First-principles data

| crystal | space group | system | theory | remark | result | measured |
|---|---|---|---|---|---|---|
| ZrTiSi4 | Amm2 | - | r2SCAN meta-GGA | - | mean density of states in a window of roughly ±0.2 eV centred on EF 0.208 states/eV per atom | - |
| Ta3WV2C6 | P-6, No. 174 | - | PET-OMAD-S (machine-learned potential) | - | Voigt–Reuss–Hill shear modulus 123.8 GPa; Young's modulus (Voigt–Reuss–Hill average) 322.4 GPa; elastic stiffness coefficient c11 396.9 GPa; elastic stiffness coefficient c12 217.7 GPa; elastic stiffness coefficient c13 148.8 GPa; elastic stiffness coefficient c33 633.9 GPa | - |
| InCl (indium(I) chloride) | Cmcm, No. 63 | (100) slab, 4.3 Å thin film | DFT-LDA | doubtful: it includes the strain energy of another functional's geometry | surface energy γ 0.3 J m⁻² | - |
| Sn2Hf2S3TeSe4 | Pm, No. 6 | - | PBE+D3(BJ) | - | mean density of states in a window of roughly ±0.4 eV centred on EF 0.211 states/eV per atom; ΔH_mix relative to Hf2Sn2S3Se5 (Pm) and Hf2Sn2S3Te5 (Pm) -5.767 meV atom⁻¹ | - |
| beta-MgPd3 | Pm-3m | (111) surface, 4.5 Å film | DFT (PBEsol) | - | surface energy γ 1.5 J m⁻² | - |
| CoSb2Te4 | R-3m, No. 166 | ultrathin sheet, 1 layer thick | optB88-vdW | - | mean density of states in a window of roughly ±0.2 eV centred on EF 0.451 states/eV per atom; degree of spin polarisation around EF 59.71 %; maximum local spin moment 0.858 Bohr magnetons | - |
| ScIn2AlN4 | Cm | (010) surface, 8.5 Å film | DFT (PBE) | - | E_vac − E_VBM 4.8 eV | - |
| Sn4Au4La3 | Immm, No. 71 | - | PET-MAD-S 1.6 (machine-learned potential) | - | formation energy per atom -0.8 eV/atom | - |
| sapphire (alumina) | - | (0001) slab, 4.3 Å thin film | DFT (PBEsol) | - | average nearest-neighbor distance ⟨dNN⟩ 1.744 Å; geometric slab thickness excluding atomic radii 2.769 Å; min. internuclear distance 1.707 Å | - |
| ordered Ga0.75Al0.25P | Amm2, No. 38 | In dopant on a Ga site (site 2 of 2), 1/12 substitution | DFT (PBE) | - | substitution energy 0.5 eV | - |
| Sn3Ge3N8 | Pm | neutral Sn vacancy (site 1 of 3), 28-atom cell | DFT (PBE) | doubtful | maximum local spin moment 0.535 Bohr magnetons | - |
| Hf2CO(10-10) slab | R-3m, No. 166 | 5.6 Å thin film | DFT (PBEsol) | - | average nearest-neighbor distance ⟨dNN⟩ 2.099 Å; geometric slab thickness excluding atomic radii 4.539 Å; min. internuclear distance 2.060 Å | - |
| 3R-MoSe2 | R3m | sheet, 2 layers | PBE+D3(BJ) | - | cleavage energy Ecl 0.6 J m⁻² | - |
| Fe3CoB4 | Pm | P substituting for B (site 3 of 4), 12.5% P | DFT (PBE) | - | mean density of states in a window of roughly ±0.4 eV centred on EF 0.770 states/eV per atom; degree of spin polarisation around EF -51.06 %; total magnetic moment per cell 4.832 Bohr magnetons; maximum local spin moment 1.135 Bohr magnetons | - |
| low quartz (silica) | - | (0001) slab, 7.4 Å thin film | DFT (PBEsol) | - | E_vac − E_VBM 8.5 eV | SiO2 (amorphous): ionisation energy 9.4 eV |
| TiHf3SSe7 | Cm, No. 8 | ultrathin sheet, 2-layer stack | PBE+D3(BJ) | - | E_vac − E_VBM 5.5 eV | - |
| PdRuGdSi2 | I-4m2, No. 119 | neutral Si on the Pd site, 25 atoms per supercell, pure elements as reference | DFT (PBE) | - | E_f 1.8 eV | - |
| AlGaInAs3 | P1, No. 1 | neutral missing Al atom (site 2 of 2), 24 atoms per supercell, pure elements as reference | DFT (PBEsol) | doubtful | E_f 3.3 eV | - |
| ordered AlP0.5As0.5(11-20) slab | R3m, No. 160 | 7.9 Å thin film | HSE06 hybrid DFT | - | E_vac − E_VBM 6.0 eV | - |
| BaCO3 (barium carbonate) | R3m, No. 160 | (11-20) slab, 10.8 Å thin film | DFT (PBE) | - | average nearest-neighbor distance ⟨dNN⟩ 1.589 Å; geometric slab thickness excluding atomic radii 9.377 Å; min. internuclear distance 1.291 Å | - |
| InBi (indium bismuthide) | P4/nmm, No. 129 | (100) slab, 4.9 Å thin film | DFT (PBE) | doubtful: it includes the strain energy of another functional's geometry | surface energy γ 0.2 J m⁻² | - |
| La3Sc | Imm2 | (100) surface, 5.4 Å film | optB88-vdW | doubtful: it includes the strain energy of another functional's geometry | surface energy γ 0.9 J m⁻² | - |
| ordered NiGe0.5Si0.5(010) slab | Pmn2_1, No. 31 | 16.0 Å thin film | DFT (PBE) | - | average nearest-neighbor distance ⟨dNN⟩ 2.327 Å; geometric slab thickness excluding atomic radii 15.24 Å; min. internuclear distance 2.265 Å | - |
| ordered Mg0.5Zn0.5O(110) slab | P4/mmm, No. 123 | 8.6 Å thin film | r2SCAN meta-GGA | - | E_vac − E_VBM 4.8 eV | - |